Computed values

r²SCAN gives monoclinic intermetallic Zr2Ir2Ga (C2/c) an EFG tensor eigenvalue V_zz for Ir of 32.7 ×10²¹ V/m² and an asymmetry parameter η of the Ir EFG tensor of 0.88.

r²SCAN predicts that CaIrSi (P4/nmm) has an EFG tensor eigenvalue V_zz for Ir of 7.12 ×10²¹ V/m² and an asymmetry parameter η of the Ir EFG tensor of 0.00.

r²SCAN gives hexagonal intermetallic PdPtAl (P6_3/mmc) an EFG tensor eigenvalue V_zz for Pt of -20.4 ×10²¹ V/m² and an asymmetry parameter η of the Pt EFG tensor of 0.00.

r²SCAN gives tetragonal intermetallic MnPtAuZn (P4mm) an EFG tensor eigenvalue V_zz for Pt of 9.57 ×10²¹ V/m² and an asymmetry parameter η of the Pt EFG tensor of 0.00.